Computed values

DFT-PBEsol run on orthorhombic InGa2YSc2N6 [Amm2] (remark: doubtful: the cell and its end members may not have kept one structure) finished: alloy formation enthalpy from the Amm2 parent compounds InGa2Sc3N6 and InGa2Y3N6 = 12.28 meV/atom